Computed values

r²SCAN and HSE06 predicts that triclinic Mn1 N3 Sr2 (P-1, no. 2) has a static dielectric constant of 18.7.

DFT (r2SCAN) predicts that monoclinic lutetium niobate (P2/c, no. 13) has a static dielectric constant of 17.7. Experimentally, LuNbO4 (C2/c) has a static permittivity of 17.4 (ceramic, microwave frequency (GHz)).